Calculated properties

| compound | space group | experimental value | method | remark | ΔEf [eV atom⁻¹] |
|---|---|---|---|---|---|
| Al3PdSc2 | R-3m | - | r2SCAN | - | -0.76 |
| Ga2AlPd4Sc | P4/mmm | - | PBEsol | - | -0.81 |
| Ga2Zn2MgBa | P-3m1 | - | r2SCAN | - | -0.34 |
| TiTaSiC3 | P3m1 | - | r2SCAN | - | -0.19 |
| CaC4Se4 | I41/amd | - | r2SCAN | - | 0.13 |
| Zr4SiGe7 | Cm | - | PBEsol | - | -0.70 |
| MgCdSeTe | R3m | - | r2SCAN+SOC | doubtful: it includes the strain energy of another functional's geometry | -0.95 |
| Nb2HfTe6 | P-31m | - | vdW-DF-cx | - | -0.56 |
| MgYZn2Pb | I-4m2 | - | HSE06 | - | -0.28 |
| Mg2BaP2 | Fddd | - | r2SCAN | - | -1.07 |
| C40 VSi2 | - | formation enthalpy = -30 kcal/mol, or -0.434 eV/atom (298 K) | PBEsol | - | -0.59 |
| Pt3ScMg2 | P4/mmm | - | HSE06 | - | -1.14 |